r2SCAN+rVV10 run on a-Al2O3 (7.2 F/nm²), surface Al atom (bonded to 2 F and 2 O, and to C of the adsorbate; 1.0 Å below the adsorbate-free surface's top heavy atom) beside intact adsorbed InMe3, surface coverage 0.90 nm⁻² (remark: one small patch, and a learned potential made the glass; the surface is metastable, as it has a lower form; at best metastable, as a reacted form is lower; a bond of the surface opens) finished: shortest bond length Al-F = 1.75 Å, longest bond length Al-F = 1.94 Å, shortest bond length Al-O = 1.76 Å, longest bond length Al-O = 1.91 Å, bond length Al-C (to the adsorbate) = 2.03 Å